Q: What does LAK on r²SCAN geometries give for an O atom (bonded to 2 In and 2 Zn; 3.16 Å from the defect) at an O vacancy holding one H (charge -1; as H on metal; the missing O was bonded to 3 In; nearest metals In at 1.9 Å, In at 2.0 Å, In at 2.4 Å, In at 2.7 Å and Zn at 4.0 Å) in amorphous In-Zn oxide (In:Zn = 5:1) (remark: such values missed their lab check; a learned potential made the glass; the structure isn't a minimum in HSE06; it may ionize in a larger cell; metals trap two of the electrons, and in HSE06 such forms are almost never as stable as charge +1)?
A: The ¹⁷O QCC (C_Q) is -2.36 MHz.